Simulation summary

When Mn₃Fe₄ (R3m) is calculated with MACE-MPA-0 (machine-learned potential) (remark: not the ground state; without LO-TO splitting), the highest-frequency Γ mode without LO–TO splitting is 209 cm-1.